| Formula | Symmetry | Method | Remark | ΔEf [eV atom⁻¹] |
|---|---|---|---|---|
| Sc5SbSe4 | Immm, no. 71 | r2SCAN+SOC | doubtful: it includes the strain energy of another functional's geometry | -1.7 |
| CaMnOS | Cmc21 | HSE06 | not the ground state | -2.1 |
| Ba4Nb2O9 | P63/m, no. 176 | LDA | doubtful: it includes the strain energy of another functional's geometry | -3.2 |
| MgTi4N5 | Immm, no. 71 | SevenNet-l3i5 (machine-learned potential) | - | -1.6 |